Calculated properties

InₓGa₁₋ₓAs (x = 0.25)–In₀.₁₂₅Ga₀.₈₇₅As₀.₇₅Sb₀.₂₅ heterointerface, strained to GaAs (001) / HSE06+SOC / electron barrier from the first layer into the second: 0.163 eV / hole barrier from the first layer into the second: -0.359 eV / computed first layer's gap: 0.950 eV / computed second layer's gap: 0.754 eV
Fm-3m TiN(100) on I41/amd HfSiO4(110) / r2SCAN+rVV10 with HSE06 band edges (remark: this method failed a lab check: a barrier's change between two metals on one substrate) / electron barrier: 1.75 eV / hole barrier: 5.54 eV
film of Al (111) on YF₃ (010) / r2SCAN+rVV10 (remark: this method failed a lab check: a work of adhesion's change between two substrates) / work of separation: 0.270 J/m² / work of adhesion (at most twice the metal's surface energy): 0.269 J/m² / contact angle: 138 degrees
Cu₃Al (100) [Pmmn] on a Cs₂P₃ (111) [Fmmm] substrate, lattice match 2 / r2SCAN+rVV10 (remark: this method failed a lab check: work of separation) / work of separation: 0.575 J/m²
Y₂Ga₇ in P3̄m1, (202̄1) face / DFT-r2SCAN / surface energy: 0.7 J/m²
Ca₂Si (100) [Pnma] on a MoSe₂ (0001) [P6₃/mmc] substrate / r2SCAN+rVV10 / work of separation: 0.673 J/m² / shortest distance across: 2.88 Å / interface dipole: -1.81 eV
CoCr₂O₄ (100) [Fd3̄m] on a TmOI (001) [P4/nmm] substrate / r2SCAN+rVV10 / work of separation: 0.251 J/m² / shortest distance across: 3.26 Å / interface dipole: 0.571 eV
Ge(TeO3)2 in P21/c / DFT-r2SCAN / density: 5.10 g/cm³ / energy above competing phases: -13 meV/atom / cohesive energy: 4.15 eV/atom
TiTe₂ (0001) [P3̄m1]/MgAl₂C₂ (0001) [P3̄m1] stack / r2SCAN+rVV10 with HSE06 band edges (remark: this method failed a lab check: a barrier's change between two metals on one substrate) / electron barrier: 2.27 eV / hole barrier: 0.252 eV
SrGa₂Te₄ (010) [Cccm] on a Ba₂NF (0001) [R3̄m] substrate / r2SCAN+rVV10 / work of separation: 0.677 J/m² / shortest distance across: 2.34 Å / interface dipole: 0.214 eV
Sc₃Si₅/Si (001) interface / DFT-r2SCAN / interface energy: 0.934 J/m²
SmSI (0001) [R3̄m] on a CuGaS₂ (110) [I4̄2d] substrate / r2SCAN+rVV10 / work of separation: 0.206 J/m² / shortest distance across: 3.59 Å / interface dipole: -0.184 eV